{"compound": "BaAg2GeSe4", "space_group": "I222", "method": "r²SCAN+D3(BJ)-ATM", "bulk modulus B [GPa]": 40}
{"compound": "NiPdPt₂Co₄O₈", "space_group": "C2/m", "method": "MACE-MPA-0 (machine-learned potential)", "bulk modulus B [GPa]": 174}
{"compound": "rock-salt ZrC", "space_group": "Fm-3m", "lab value": "bulk modulus = 206 GPa (298 K)", "method": "r2SCAN", "bulk modulus B [GPa]": 231}
{"compound": "CaZn₄Cu", "space_group": "Cmmm", "method": "MACE-MPA-0 (machine-learned potential)", "bulk modulus B [GPa]": 61}